Calculated properties

1. monoclinic Sn2MnTe4 (space group C2/m): HSE12 maximum local spin moment 4.380 Bohr magnetons
2. triclinic ordered GeS0.375Se0.625 (space group P1), neutral sulfur vacancy defect (Vac_S) (site 1 of 2), 32-atom supercell, referenced to the pure elements: optB86b-vdW (remark: doubtful: it includes the strain energy of another functional's geometry) formation enthalpy 2.41 eV
3. hexagonal caesium manganese bromide (space group P63/mmc), neutral manganese vacancy defect (Vac_Mn), 30-atom simulation cell: DFT-r2SCAN (remark: not the ground state) theoretical largest spacing between adjacent energy levels near the Fermi level 1.847 eV, theoretical occupied-unoccupied gap 0.131 eV
4. (110) tetragonal FeNi5 surface (space group P4/mmm), 5.2 Å thick: DFT-r2SCAN density of states within about 0.2 eV of the Fermi energy 1.122 states/eV per atom, spin polarization ratio near the Fermi energy -74.78 %, maximum local spin moment 3.311 Bohr magnetons